Simulation summary

At the r²SCAN+rVV10 level, the reaction Ta(NtBu)(NMe2)3 → C10H26N4Ta* + H* (by C-H scission; Ta(NtBu)(NMe2)3 = (tert-butylimido)tris(dimethylamido)tantalum) at a full inhibitor layer of aniline (bound by aniline → C6H6N* + ½ H2; 1.9 per nm²) on bare Ru(0001) slab (simulation cell cross-section 1.57 nm²) shows a reacting C–H bond distance at the saddle point of 1.71 Å, a reacting H–Ru bond distance at the saddle point of 1.78 Å and a reacting C–Ru bond distance at the saddle point of 2.60 Å.
At the r²SCAN+rVV10 level, the reaction HfCp(OMe)3 → C8H13HfO3* + H* (by C-H scission; HfCp(OMe)3 = (cyclopentadienyl)trimethoxohafnium) at a full inhibitor layer of butanethiol (bound by BuSH → C4H9* + S* + ½ H2; 2.7 per nm²), less one molecule per cell, on bare W(110) slab (simulation cell cross-section 1.48 nm²) shows a reacting C–H bond distance at the saddle point of 1.22 Å, a reacting H–W bond distance at the saddle point of 1.86 Å and a reacting C–W bond distance at the saddle point of 2.93 Å.